Computed values

r2SCAN meta-GGA gives O at an interstitial site in a-InGaZnO4 (at a site where it rests at charge 0 as a peroxide ion, with O bonded to Ga at 1.95 Å, In at 2.29 Å, and O bonded to Ga at 1.90 Å, Zn at 1.97 Å) (remark: a learned potential made the glass; not checked against measurements, and a related check on crystals missed; a single hole may be bound too weakly; one site in one model) an effective correlation energy U of -0.65 eV.
TASK predicts that an interstitial C defect in the near-interface region of a SiO2/4H-SiC(1-100) stack (5.7 Å into the amorphous SiO2 from interface 1, bonded to 1 O + 1 Si at charge +2, bonded to 1 O + 2 Si at charge -2) (remark: one site in one model; includes a wider rearrangement of the stack; the defect moves or rebonds away from this site; the same calculation in HSE06 missed its lab check) has an effective correlation energy U (charge -1) of 1.01 eV.
TASK predicts that O-vacancy defect near the interface of an amorphous Al2O3 film on amorphous InGa3Zn2O8 (1.9 Å into the amorphous Al2O3 from interface 2, at a site bonded to 2 Al) (remark: one site in one model; not converged with the cell's size; a lower structure may be missing; the same calculation in HSE06 missed its lab check) has an effective correlation energy U (charge +1) of -1.27 eV.
r2SCAN meta-GGA gives O-vacancy defect near the interface of an amorphous HfO2 film on amorphous Al2O3 (0.5 Å into the amorphous HfO2 from interface 2, at a site bonded to 1 Al + 3 Hf) (remark: one site in one model; not converged with the cell's size; the same calculation in HSE06 missed its lab check) an effective correlation energy U (charge -1) of -0.77 eV.
HISS predicts that O interstitial in amorphous In-Ga-Zn-O (In:Ga:Zn = 2:1:1) (at a site where it rests at charge 0 as a peroxide ion, with O bonded to In at 2.19 Å, In at 2.19 Å, and O bonded to Zn at 1.94 Å, Zn at 2.04 Å) (remark: a learned potential made the glass; not checked against measurements, and a related check on crystals missed; a single hole may be bound too weakly; one site in one model) has an effective correlation energy U of -1.63 eV.
DD-PBE0 predicts that an interstitial O2 molecule in amorphous In-Ga-Zn oxide (In:Ga:Zn = 3:1:2) (mean over sites beside voids) (remark: a learned potential made the glass; not checked against measurements, and a related check on crystals missed) has an effective correlation energy U of 0.21 eV.
HSE06 (relaxed in HSE06) gives O interstitial in amorphous In-Ga-Zn-O (In:Ga:Zn = 3:1:1) (mean over sites) (remark: a learned potential made the glass; not checked against measurements, and a related check on crystals missed) an effective correlation energy U of -0.82 eV.
HSE06 (relaxed in HSE06) gives O interstitial in amorphous In-Ga-Zn-O (In:Ga:Zn = 1:3:6) (at a site where it rests at charge 0 as a peroxide ion, with O bonded to Ga at 1.88 Å, Zn at 2.04 Å, and O bonded to Ga at 1.99 Å, Zn at 2.00 Å) (remark: a learned potential made the glass; not checked against measurements, and a related check on crystals missed; one site in one model; a lower form of another sort isn't counted) an effective correlation energy U of -1.08 eV.
HISS predicts that N occupying the oxygen site in amorphous 2:2:1 In-Ga-Zn oxide (at an O site originally bonded to Ga at 1.82 Å, Ga at 1.86 Å, Zn at 1.95 Å) (remark: a learned potential made the glass; not checked against measurements, and a related check on crystals missed; a single hole may be bound too weakly; one site in one model) has an effective correlation energy U of 1.25 eV.
HISS gives O interstitial in amorphous In-Ga-Zn-O (In:Ga:Zn = 2:3:1) (at a site where it rests at charge 0 as a peroxide ion, with O bonded to Ga at 1.93 Å, Ga at 1.96 Å, and O bonded to Ga at 2.00 Å, Ga at 2.07 Å) (remark: a learned potential made the glass; not checked against measurements, and a related check on crystals missed; a single hole may be bound too weakly; one site in one model; includes a lasting rearrangement of the glass) an effective correlation energy U of -1.17 eV.
HSE06 hybrid DFT gives O interstitial in amorphous In-Ga-Zn-O (In:Ga:Zn = 2:1:3) (at a site where it rests at charge 0 as a peroxide ion, with O bonded to Zn at 2.14 Å, In at 2.27 Å, In at 2.34 Å, and O bonded to Zn at 2.06 Å, Zn at 2.07 Å, Ga at 2.23 Å) (remark: a learned potential made the glass; not checked against measurements, and a related check on crystals missed; a single hole may be bound too weakly; one site in one model; includes a lasting rearrangement of the glass) an effective correlation energy U of -1.02 eV.
r2SCAN meta-GGA gives interstitial H near the interface of amorphous Al2O3 on amorphous In3GaZn2O8 (3.2 Å into the amorphous Al2O3 from interface 1, bonded to 1 O at charge +1, bonded to 2 Al + 1 Zn at charge -1) (remark: one site in one model; its depth differs with its charge; the same calculation in HSE06 missed its lab check) an effective correlation energy U (charge 0) of -2.88 eV.
DD-PBE0 gives an interstitial O2 molecule in amorphous In-Ga-Zn oxide (In:Ga:Zn = 1:4:1) (at a site beside a void where it rests at charge 0 as a triplet O2 molecule, with O bonded to Zn at 2.44 Å, and O bonded to no metal) (remark: a learned potential made the glass; not checked against measurements, and a related check on crystals missed; one site in one model) an effective correlation energy U of -0.63 eV.
r2SCAN meta-GGA predicts that O-vacancy defect near the interface of an amorphous Hf0.5Zr0.5O2 film on amorphous SiO2 (2.7 Å into the amorphous Hf0.5Zr0.5O2 from interface 1, at a site bonded to 2 Hf + 1 Zr) (remark: one site in one model; includes a wider rearrangement of the stack; not converged with the cell's size; a lower structure may be missing; the same calculation in HSE06 missed its lab check) has an effective correlation energy U (charge +1) of -0.27 eV.
DD-PBE0 predicts that O interstitial in amorphous In-Ga-Zn-O (In:Ga:Zn = 4:1:1) (at a site where it rests at charge 0 as a peroxide ion, with O bonded to Zn at 2.01 Å, In at 2.21 Å, In at 2.65 Å, and O bonded to In at 2.20 Å, In at 2.26 Å) (remark: a learned potential made the glass; not checked against measurements, and a related check on crystals missed; a single hole may be bound too weakly; one site in one model; includes a lasting rearrangement of the glass) has an effective correlation energy U of -0.99 eV.
HSE06 (relaxed in HSE06) predicts that the N_O defect in a-In-Ga-O (In/Ga = 1/1) (at an O site originally bonded to Ga at 1.82 Å, Ga at 2.01 Å, In at 2.16 Å, In at 2.20 Å) (remark: a learned potential made the glass; not checked against measurements, and a related check on crystals missed; one site in one model; includes a lasting rearrangement of the glass) has an effective correlation energy U of -1.13 eV.